DFT results

harmonic transition-state theory on r2SCAN+rVV10//rev-vdW-DF2 run on the reaction SiI2OCH(CH2N(CH3)2)(CH3)* → SiIOCH(CH2N(CH3)2)(CH3)* + I* on Ni/Si-terminated NiSi(010) (axes b < a < c) (remark: the same calculation in rev-vdW-DF2 missed its lab check on barriers; the surface itself rearranges; a lower minimum than the products' lies just after the saddle) finished: lg(k_rev/s⁻¹) at 300 °C, site-normalised, unit coverages = 5.1
harmonic transition-state theory on rev-vdW-DF2 run on surface reaction HCOOH(ads) + O(ads) → HCOO(ads) + OH(ads) on Ru(0001) bearing 9.8 preadsorbed O per nm², cell cross-section 1.02 nm^2 (remark: this method missed its lab check on clean surfaces' barriers; the saddle is mainly another motion than the bond's breaking; may be too fast, as any rise to the separated fragments isn't counted) finished: lg(k_rev/s⁻¹) at 300 °C, site-normalised, unit coverages = 5.1